Computed values

When Al₂SiSe in I-42d (gap: own, wavelength: 589, thickness: 500) is calculated with r2SCAN with independent particles and r2SCANh's gap, at long wavelengths, the static refractive index in the independent-particle approximation is 2.914 and the independent-particle birefringence Δn in the long-wavelength limit is 0.045.
We ran PBEsol on Mg₂SeS in P-4m2 (temperature: 300) and found that its lattice thermal conductivity along the most conductive direction at 300 K from the Boltzmann transport equation with PBEsol is 16.06 W/(m·K), its PBEsol-BTE mean phonon thermal conductivity at 300 K neglecting phonon-isotope scattering is 15.81 W/(m·K), its PBEsol-BTE ratio of four-phonon to total scattering for heat-transporting modes at T = 300 K is 13.2 %, its thermal-conductivity-weighted median phonon mean free path Λ50 at 300 K (Boltzmann transport, PBEsol) is 81.7 nm, its a-axis lattice thermal conductivity at 300 K (BTE, PBEsol) is 16.06 W/(m·K) and its κph,b (300 K, PBEsol BTE) is 16.06 W/(m·K).
When CdIn₄As₄Se in R3m is calculated with r2SCAN, the electronic dielectric permittivity εel (r2SCAN meta-GGA) is 12.31.
We ran r2SCAN on hafnium zirconate (HfZrO₄) in P2₁/c and found that its lattice thermal conductivity κa at 300 K from r2SCAN BTE calculations is 13.92 W/(m·K), its BTE-calculated b-direction phonon thermal conductivity κph at 300 K in r2SCAN is 12.85 W/(m·K), its phonon thermal conductivity along the c axis at 300 K from r2SCAN Boltzmann transport calculations is 15.22 W/(m·K), its κ-weighted median phonon MFP (r2SCAN, BTE, 300 K) is 32.3 nm, its isotopically pure average lattice thermal conductivity at 300 K (r2SCAN, BTE) is 14.55 W/(m·K) and its relative weight of four-phonon processes in the scattering of heat-conducting phonons at 300 K (r2SCAN Boltzmann transport) is 5.7 %.
When CuHgTeI in Pna2₁ (element: Cu) is calculated with r2SCAN, harmonic, the lowest Γ-point optical phonon frequency (r2SCAN, negative if imaginary) is 13 cm-1, the highest optical phonon frequency at the Gamma point calculated with r2SCAN without LO/TO splitting is 185 cm-1, the minimum r2SCAN phonon frequency at cell-doubling zone-boundary points (negative if imaginary) is 15 cm-1, the r2SCAN most negative phonon frequency (0 if no imaginary modes) is 0 cm-1, the maximum phonon frequency (r2SCAN) is 186 cm-1 and the r2SCAN phonon frequency averaged over all modes is 90 cm-1.
When MgZn₃S₄ in P-43m is calculated with strained cells' stresses (r2SCAN+rVV10), the longitudinal modulus CL as entered in AMSET is 115 GPa.
When Sb₂TeS₂ in R3m is calculated with strained cells' stresses (r2SCAN+rVV10), the longitudinal modulus CL as entered in AMSET is 64 GPa.
When Ba₃ZnTiWO₉ in P3m1 (gap: own, wavelength: 589, thickness: 500) is calculated with r2SCAN with independent particles and r2SCANh's gap, where absorption reaches 1 per μm (remark: by direct transitions alone, 0.27 eV above the indirect gap), the absorption onset (α = 1 μm⁻¹) is 4.40 eV.
We ran HSE06 on KTaO(P₂O₇) in P2₁/c and found that its theoretical band gap is 5.98 eV.
When CaAl2P2 in P63/mmc is calculated with PBEsol, with HSE06's band energies, the electron weighted mobility μw (mobility × DOS mass^(3/2)) is 240 cm2/V·s, the product of the hole mobility and the 3/2 power of the relative DOS effective mass is 81 cm2/V·s, the basal-plane hole mobility (tetragonal, trigonal or hexagonal crystal) is 200 cm2/V·s, the c-axis electron mobility (tetragonal, trigonal or hexagonal) is 28 cm2/V·s and the ambipolar mobility is 213.5 cm2/V·s.
We ran Meep, on r2SCAN+U with the gap of HSE06 on Ag₂CuFeO₄ in P2/m (gap: HSE06, wavelength: 248, period: 100, width: 30, height: 180) and found that its polarization extinction ratio (PER) of the wire grid at 248 nm is 64.4 dB and its wire-grid polarizer transmittance at 248 nm is 35 %.
When KGdThTe₆ in Amm2 is calculated with HSE06, the theoretical band gap is 0.42 eV.
We ran r2SCANh on NaLiO₂ in P6₃/mmc and found that its theoretical band gap is 3.36 eV.
When SrBi₂ in C2/m is calculated with r2SCAN, intrinsic part, bands filled at 300 K, the r2SCAN spin Hall conductivity with spin polarization parallel to the spin current is 446 ħ/e S/cm and the intrinsic spin Hall conductivity calculated with r²SCAN is 258 ħ/e S/cm.
We ran r2SCAN on Lu₂Y in R-3m and found that its average volume per atom is 30.8 Å^3/atom.
When ScCoGa5 in P4/mmm is calculated with r2SCAN, the hyperbolic bandwidth is 0.00 eV, the metric chroma (C*) is 5, the CIE L* is 78.2, the a* is -1, the b* is -5 and the minimum ħω_p over polarizations is 3.70 eV.
When Y₃In₂Ga₃O₁₂ garnet is calculated with r2SCANh, of the electrons alone, at long wavelengths, the optical birefringence is 0.000 and the RI is 1.927.
We ran r2SCAN+rVV10 on BiSc₃S₆ in P2₁/m and found that its lattice thermal conductivity κa at 300 K from r2SCAN BTE calculations is 1.15 W/(m·K), its BTE-calculated b-direction phonon thermal conductivity κph at 300 K in r2SCAN is 2.77 W/(m·K), its phonon thermal conductivity along the c axis at 300 K from r2SCAN Boltzmann transport calculations is 1.59 W/(m·K), its κ-weighted median phonon MFP (r2SCAN, BTE, 300 K) is 6.3 nm, its isotopically pure average lattice thermal conductivity at 300 K (r2SCAN, BTE) is 1.84 W/(m·K) and its relative weight of four-phonon processes in the scattering of heat-conducting phonons at 300 K (r2SCAN Boltzmann transport) is 8.8 %.
When V₃N₂ in R-3c is calculated with r2SCAN, the r2SCAN resistivity of a square wire of width 8 nm at 300 K, including any spin-orbit correction is 65.8 μΩ cm, the Drude relaxation time at 300 K (r2SCAN, with any spin-orbit correction) is 7.7 fs, the phonon contribution to the resistivity at 77 K from Ziman's formula with the r2SCAN functional and any spin-orbit coupling (SOC) correction is 4.04 μΩ cm, the plasma frequency ωp (r²SCAN, with any spin-orbit correction) is 3.41 eV, the relative increase in electron-phonon resistivity with temperature at 300 K in r²SCAN (spin-orbit correction included, if any) is 0.436 % per K and the ratio of the resistivity along the least conductive direction to that along the most conductive is 1.05.
We ran r2SCAN on InAl₃N₄ in Cm and found that its mass per unit volume is 4.51 g/cm^3, its decomposition energy ΔEd (compound minus competing phases) is 86 meV atom⁻¹ and its crystal binding energy relative to isolated atoms is 5.21 eV atom⁻¹.
We ran HSE06 on NaScTe₂ in R-3m and found that its average volume per atom is 28.9 Å^3/atom.
When Pb₂YSbO₆ in C2/c is calculated with HSE06, the theoretical smallest direct gap is 4.03 eV, the theoretical Eg^SOC is 3.76 eV, the mass per unit volume is 8.28 g/cm^3 and the decomposition energy ΔEd (compound minus competing phases) is 27 meV atom⁻¹.
We ran r2SCAN+rVV10 on the (133) surface of Nb8Fe in Fmmm and found that its surface formation energy is 2.52 J/m2.
When Fe₈Ga in I4/mmm is calculated with r2SCAN, the average volume per atom is 12.0 Å^3/atom.